crystal, space group, case, functional, result
Nb2AsP, Imm2, +1% biaxial strain in the (001) plane, AM05, energy difference ΔE with respect to the unstrained lattice 3.429 meV atom⁻¹; average of the two in-plane principal stresses (tension taken as positive) 3.503 GPa
LuYZrTa, Pmm2, at 4 GPa, r²SCAN, mean atomic volume 23.5 A^3/atom
FeCoNi, P3m1, -, PBEsol, mean atomic volume 10.7 A^3/atom
HgZnTe2, P3m1, P3m1 order with 17% unlike pairs, PBE, theoretical bandgap energy 0.00 eV